At the HISS level, Al on Si's site with added H near the interface of nitrided SiO2 on the polar faces of 4H-SiC (5.8 Å into the 4H-SiC from interface 1, the Si face, (0001), of 4H-SiC against nitrided SiO2) (remark: one site in one model; a metastable level in HSE06; the same calculation in HSE06 missed its lab check) shows a transition level above valence band of 4H-SiC (-1/-2) of 2.16 eV. According to PBEsol on r²SCAN geometries, a recoiling As atom in AlAs (F-43m) (bonded to 4 Al, 144-atom cell at 0 K, kicked along [-0.08 -1 -0.75], 33° from pointing at a bonded neighbour, on a line that passes 0.6 Å from the As atom 4.0 Å ahead, one trajectory after a recoil of 46.9 eV) (remark: not checked against measurements) has a potential energy over the perfect crystal's (at the trajectory's highest frame) of 28.70 eV. At the PBE0-D3(BJ) on r²SCAN+rVV10 geometries level, the reaction Hf-O + H2O → Hf-OH + H-O of one molecule with one Hf-O bond in La₂Hf₂O₇ (amorphous) (at one 2.03 Å bond between the attacked Hf (bonded to 6 O) and the leaving O (bonded to 1 Hf and 3 La, at 87°, 95° and 96° to the bond), selected for its low transition state) (remark: the same calculation in r2SCAN+rVV10 missed its lab check on reaction energies; a learned potential made the glass; other bonds change too; the search is unsure in glasses with a metal; the molecule falls apart with no barrier; the attacked bond doesn't fully break; the energy may include a settling of the glass) shows a reaction energy (from the free gas and the empty glass, negative if favourable) of -0.57 eV. According to HISS, As on N's site next to As on N's site in wurtzite GaN (P63mc) (net spin 1 μB at charge +1 and 0 μB at charge 0) (remark: such values missed their lab check) has a vertical emission energy if radiative (electron capture at charge +1) of 1.87 eV, a vertical photoionization energy (electron release from charge 0) of 3.14 eV, a vertical emission energy if radiative (hole capture at charge 0) of 0.91 eV and a vertical photoionization energy (hole release from charge +1) of 2.19 eV. At the DFT (r2SCAN) level, the boron-arsenic pair (B_Ga–As_Ga) in zinc-blende GaAs (F4̄3m, No. 216) (charge +1, Cs symmetry, local vibrational mode: the 2nd highest of 3) shows a harmonic wavenumber of 497 cm-1, a harmonic wavenumber (64-site cell, one k-point) of 488 cm-1 and a harmonic wavenumber (¹⁰B in place of ¹¹B at the defect's B) of 519 cm-1. According to r²SCAN+rVV10, the band of the antisymmetric C-H stretch of CH3 bonded to C (6 modes per cell) at the reacting site before the step O-SiH2(NHtBu)* + H2O → O-SiH2(OH)* + tBuNH2 (earlier: SiH2(NHtBu)2 binds at O-H and loses NHtBu as tBuNH2) on amorphous InGaZnO4 with 6.9 OH per nm² (1.2 nm² cell) (remark: such values missed their lab check in r2SCAN+rVV10; one small patch, and a learned potential made the glass) has a harmonic wavenumber (intensity-weighted mean) of 3086 cm-1, an anharmonic wavenumber (Morse estimate) of 2956 cm-1 and a harmonic wavenumber with D in place of H of 2285 cm-1. At the DFT (r2SCAN) level, a vacant Se site at the Se-core 30° Shockley partial dislocation in ZnSe (F4̄3m, No. 216) (Burgers vector 1/6⟨112⟩ on the (111) glide plane, line ∥ ⟨110⟩, lowest core energy found, defect spacing 16.0 Å along the line) (remark: not checked against measurements) shows a transition level above the bulk valence band (+2/0, in the bulk) of 1.04 eV. At the hybrid DFT (HSE06) level, C on O's site with added H near the interface of amorphous Al2O3 on β-Ga2O3(-201) (interface 1, 0.8 Å deep in β-Ga₂O₃) (remark: one site in one model; a metastable level; the passivant doesn't stay bonded at the defect; this method missed its lab check) shows a transition level above valence band of β-Ga2O3 (+2/+1) of 1.44 eV and a transition level above valence band of β-Ga2O3 (+1/0) of 3.37 eV. According to r²SCAN+rVV10//rev-vdW-DF2, the reaction CH3CH2CCHCCHCH* → CH3CHCCHCCHCH* + H* on Co/Si-terminated CoSi2(110) (remark: not checked against measurements) has a reaction energy (each species adsorbed separately) of -0.03 eV. According to DFT (LDA), polar orthorhombic (Pca21) ZrO2 with Ba on 6.25% of the cation sites and Nb on 12.5% of the cation sites (stress-free, one quasi-random Zr26Nb4Ba2O64 cell) (remark: not checked against measurements) has a lattice constant a of 5.243 Å, a lattice constant b of 5.051 Å and a lattice constant c of 5.049 Å. At the r²SCAN+rVV10 on rev-vdW-DF2 geometries level, an ordered monolayer of the carboxylic acid C7HF5O2 (R-COOH → RCOO* + H*, R = pentafluorophenyl, H* on a surface anion) on TiO₂(101) (anatase, clean surface) (packing density 2.58 molecules/nm², 1 per supercell) (remark: not checked against measurements) shows a reaction energy per molecule (from the uncoated surface and the gas, negative if favourable) of -2.00 eV. According to r²SCAN on HSE06 geometries, Sc on Si's site next to Ti on Si's site in 4H-SiC (P63mc) (4H polytype, charge 0, spin 1/2, on the quasi-cubic site of Si and the quasi-cubic site of Si, about C1 symmetry, nucleus: C with 3 Si at 1.86 to 1.88 Å and 1 Sc at 2.17 Å, with the most spin) has a net spin on the atom (in its Voronoi cell) of 0.524 electrons. At the r²SCAN with half a core hole level, an O atom (neighbours Ga at 1.87 Å (which has 5 O), Ga at 1.97 Å (4 O), In at 2.03 Å (6 O); 3.56 Å from the defect) at an O vacancy (charge 0; the missing O was bonded to 4 Ga; nearest metals Ga at 1.9 Å, Ga at 1.9 Å, Ga at 2.4 Å, Ga at 2.8 Å and Ga at 3.1 Å) in amorphous In-Ga oxide (In:Ga = 1:5) (1 eV broadening, energy scale calibrated to ZnO's measured peak) (remark: not checked against measurements; a learned potential made the glass; includes a lasting rearrangement of the glass) shows a peak cross-section of the O K-edge absorption (1st of 4 peaks) of 0.79 Mb, a peak cross-section of the O K-edge absorption (2nd of 4 peaks) of 1.14 Mb, a peak cross-section of the O K-edge absorption (3rd of 4 peaks) of 0.74 Mb and a peak cross-section of the O K-edge absorption (4th of 4 peaks) of 0.49 Mb. At the r²SCAN+rVV10 level, the etch step (*N)2SiF2 + HF(g) → (*N)SiF3 + *NH (HF breaking the Si-N back bond; once the site has reacted with 1 HF) on β-Si₃N₄(101̄0) with NH₂ and NH coverages of 4.5 and 4.5 nm⁻² (simulation cell of 1.32 nm²) shows a length of the new Si-F bond in the product of 1.66 Å and a length of the new N-H bond in the product of 1.01 Å. At the CCSD(T)//ωB97X-D3(BJ) level, the exchange reaction SiBr₄(g) + TiCl₄(g) → SiBr₃Cl(g) + TiBrCl₃(g) (remark: not checked against measurements) shows a reaction enthalpy at 298 K of -8.0 kJ/mol. According to HSE06 on r²SCAN geometries, an O atom (bonded to 3 Ga; to 4 Ga without the defect; 3.05 Å from the defect) at an O vacancy (charge +2; the missing O was bonded to 3 Ga; nearest metals Ga at 1.6 Å, Ga at 2.2 Å, Ga at 2.6 Å, Ga at 3.3 Å and Ga at 3.4 Å) in amorphous GaZnO_x (Ga/Zn = 5/1) (remark: such values missed their lab check; a learned potential made the glass; includes a lasting rearrangement of the glass; the sign means little, as η is near 1) has a quadrupole coupling C_Q of ¹⁷O of -4.54 MHz. According to PBEsol on HSE06 geometries, the tantalum-lanthanum pair (Ta_Hf–La_Hf) in ordered Hf₀.₅Zr₀.₅O₂ (Pc, No. 7) (polar orthorhombic phase, Hf and Zr in alternate (001) planes, charge -1, spin 1/2, about C1 symmetry, nucleus: Zr with 7 O at 2.04 to 2.26 Å, 3.45 Å from the atom with the most spin) (remark: hardly checked against measurements for such a metal; the isotropic part lacks core polarization) has an axial ⁹¹Zr hyperfine coupling b (A∥ = a + 2b) of -0.72 MHz. According to optB88-vdW//rev-vdW-DF2, the reaction Ni(EtCp)2(g) + Si2H6(g) → NiSi2(s) + 2 cyclo[C(CHCH3)CHCHCHCH](g) + 4 H2(g) (remark: this method missed its lab check, putting depositions too far uphill) has an electronic reaction energy of 0.13 eV, a reaction free energy with each gas at 1 bar (200 °C) of -2.56 eV, a reaction free energy with each gas at 1 bar (300 °C) of -3.03 eV and a reaction free energy with each gas at 1 bar (400 °C) of -3.52 eV. According to DFT (PBEsol), a single molybdenum adatom on Al(111) whose surface layer is a quarter Mn (remark: the adatom is metastable, as it's lower once it enters or rearranges the surface; the adatom is partly embedded, or the surface buckles under it; the added element's arrangement is assumed) has an energy change on exchange with a surface atom of -0.731 eV. According to r²SCAN + T-matrix and Boltzmann transport, a boron dopant on a zinc site in TeZn (F-43m, no. 216) (charge state +1, free-carrier scattering neglected, defect concentration 1 × 10²⁰ cm⁻³) (remark: this method missed its lab check on dopants that give free carriers; the defect's scattering is probably a little low) has a mean phonon-defect scattering rate (0.5 THz) of 0.057 ns⁻¹, a mean phonon-defect scattering rate (1 THz) of 1.9 ns⁻¹, a mean phonon-defect scattering rate (1.5 THz) of 22 ns⁻¹ and a mean phonon-defect scattering rate (2 THz) of 58 ns⁻¹. According to PBEsol ΔSCF on r²SCAN+rVV10 geometries, a C atom (bonded to 2 H, O and C) of intact adsorbed EtOH on amorphous Ta2O5 with 4.7 OH per nm² (coverage 0.79 per nm²) (remark: not checked against measurements; one small patch, and a learned potential made the glass; the surface is metastable, as it has a lower form) has a core-level C 1s binding-energy shift (relative to C bonded to 2 H, O and C in gaseous EtOH) of -1.06 eV. At the DFT (r2SCAN) level, an O atom (bonded to 1 In and 3 Zn; 4.00 Å from the defect) at interstitial H (charge -1; as a hydroxyl; nearest metals In at 2.4 Å, Zn at 2.5 Å, Zn at 2.5 Å, In at 2.6 Å and Zn at 3.4 Å) in amorphous In-Zn oxide (In:Zn = 1:2) (remark: such values missed their lab check; a learned potential made the glass; it may ionize in a larger cell; metals trap two of the electrons, and in HSE06 such forms are almost never as stable as charge +1) shows a quadrupole coupling C_Q of ¹⁷O of 2.61 MHz and a field-gradient asymmetry η of 0.88. According to RPBE//rev-vdW-DF2, adsorbed PF₂O on Rh(100) (remark: the same calculation in rev-vdW-DF2 missed its lab check) has a formation energy (against H2O(g), PH3(g), HF(g) and H2(g)) of -1.94 eV. According to hybrid DFT (HSE06), Si_S point defect in suspended monolayer 1T-ZrS₂ (remark: such sites, shapes and spins missed their lab check) has a Bader charge of the Si atom (charge -2) of -1.06 e.